DFT results

Compound  Symmetry  Functional  Density [g/cm³]  Energy above competing phases [meV/atom]  Cohesive energy [eV/atom]
tetragonal Mg₄Cd₄Zn₇GeSe₁₆  I4̄  DFT (r2SCAN)  4.75  49  2.95